- TMSCl adsorbed on the clean Cu(111) surface, coverage 1.14 × 10¹⁴ cm⁻², molecular state: r2SCAN+rVV10 shortest Cl-Cu bond length between adsorbate and surface 2.64 Å, maximum change in Si–Cl bond length upon adsorption 0.039 Å